Simulation summary

## ZnO, free-standing 2D crystal, +0.75% in-plane biaxial strain
rigid-ion Morse (force field) results
energy relative to the unstrained structure: 2.387 meV/atom
mean in-plane stress (σ_xx + σ_yy)/2 (negative in compression): 1.258 N/m

## TiSiGe in C2/m, -1.2% (001) biaxial strain
revTPSS results
remark: doubtful: the result may have an error that comes from the set-up or the analysis
energy relative to the unstrained structure: 8.280 meV/atom
mean in-plane stress σ_∥ (positive = tensile): -3.303 GPa

## Ge4Si in Imma, -2% biaxial strain in the (010) plane
DFT-PBEsol results
energy relative to the unstrained structure: 9.660 meV/atom
mean in-plane stress σ_∥ (positive = tensile): -3.552 GPa

## GeSi3O8 in P3, -1.5% (0001) biaxial strain
PET-OMAD-S (machine-learned potential) results
energy relative to the unstrained structure: 1.417 meV/atom
mean in-plane stress σ_∥ (positive = tensile): -0.958 GPa

## ZrHf3O8 in Amm2, [100] axis strained uniaxially by +0.8%
DFT-PBEsol results
energy relative to the unstrained structure: 0.501 meV/atom
longitudinal stress in uniaxial tension (+) or compression (−): 1.940 GPa

## In2AlAsSb2 in P3m1, +3% biaxial strain in the (0001) plane
PET-OMat-S (machine-learned potential) results
energy relative to the unstrained structure: 15.89 meV/atom
mean in-plane stress σ_∥ (positive = tensile): 2.545 GPa

## Mo3WS8 in Pmm2, -2% (010) biaxial strain
MACE-MPA-0+D3(BJ) (machine-learned potential) results
energy relative to the unstrained structure: 17.07 meV/atom
mean in-plane stress σ_∥ (positive = tensile): -8.037 GPa

## TiZr2HfO8 in C222, +1% (001) biaxial strain
DFT-PBEsol results
energy relative to the unstrained structure: 1.371 meV/atom
mean in-plane stress σ_∥ (positive = tensile): 1.810 GPa